Computed values

When Sc2NbB6 (P6/mmm) is calculated with WC, the density of states within about 0.2 eV of the Fermi level is 0.187 states/eV per atom.